Calculated properties

- La3Pd2PtSn3 [P-62m]: r2SCAN calculated SOC-corrected band gap 0.00 eV
- Hf3 Ni2 Si4 [C2/m, No. 12]: r2SCAN bare intraband plasma frequency ħω_p 2.87 eV, minimum principal-axis bare plasma energy ħω_p,min 2.59 eV, ħω of the lowest plasmon 19.26 eV, absorptance averaged over the solar spectrum in the opaque limit 46 %, VLT (10 nm film) 23 %, width of the hyperbolic frequency range 0.00 eV